Computed values

InGaZnO4 in the amorphous state, Zn atom (bonded to 5 O; 3.78 Å from the defect) at an O vacancy holding one H (charge +1; as H on metal; the missing O was bonded to 3 In and 1 Ga; nearest metals Ga at 1.9 Å, In at 2.2 Å, In at 2.4 Å, In at 2.6 Å and Ga at 3.6 Å) | r2SCAN meta-GGA (remark: such values missed their lab check; a learned potential made the glass; the sign means little, as η is near 1) | nuclear quadrupole coupling constant C_Q of ⁶⁷Zn -13.2 MHz | EFG asymmetry parameter η 0.90
gas-phase reaction Mo(OMe)6 + H2O → Mo(OH)(OMe)5 + MeOH | PBE0-D3(BJ) (remark: not checked against measurements) | reaction enthalpy ΔH_r at T = 298 K 17.2 kJ/mol | entropy change of the reaction at 298 K and 1 bar 17 J/(mol K)
bcc tantalum (33-2)/(-1 -1 14) grain boundary (Σ3, asymmetric tilt about [1-10]) | r2SCAN meta-GGA | minimum Ta-Ta internuclear distance 2.55 angstrom
monoclinic zirconia [P21/c, No. 14], V(O)–V(O) pair, charge 0, on the O site with 4 Zr at 2.15 to 2.27 Å | r2SCAN meta-GGA (remark: such values missed their lab check, which had only other elements) | initial-state contribution to the Zr 3d XPS binding-energy shift from the pristine crystal, averaged over 2 atoms 1.8 Å from the defect centre -0.60 eV | initial-state contribution to the Zr 3d XPS binding-energy shift from the pristine crystal, averaged over 2 atoms 3.0 Å from the defect centre -0.44 eV | defect-induced change in the 3d binding energy of one zirconium atom 3.3 Å from the center of the defect (initial-state model, relative to the perfect crystal) -0.22 eV | defect-induced change in the 3d binding energy of one zirconium atom 3.4 Å from the center of the defect (initial-state model, relative to the perfect crystal) -0.22 eV